- Pr₄NiIn (space group F-43m, no. 216): DFT (PBE) volume 29.2 Å³/atom
- K₂OsCl₄Br₂ (space group Imm2, no. 44), at 0.5 GPa: DFT (PBEsol) volume 26.0 Å³/atom